- amorphous InGaZnO4 of low density (5.53 g/cm³), In atom (bonded to 6 O; 3.02 Å from the defect) at interstitial H (charge -1; as a hydroxyl; nearest metals Zn at 2.3 Å, In at 2.6 Å, Zn at 2.9 Å, In at 2.9 Å and Ga at 2.9 Å): HSE06 on r²SCAN geometries (remark: such values missed their lab check, which had only other elements; a learned potential made the glass; metals trap two of the electrons, and in HSE06 such forms are almost never as stable as charge +1) nuclear quadrupole interaction constant C_Q(¹¹⁵In) -266 MHz